With r2SCAN+rVV10, we obtain for amorphous (SiO2)0.695(B2O3)0.198(TiO2)0.108 (remark: a learned potential made the glass) a longitudinal speed of sound of 4.96 km/s and a transverse speed of sound of 2.87 km/s.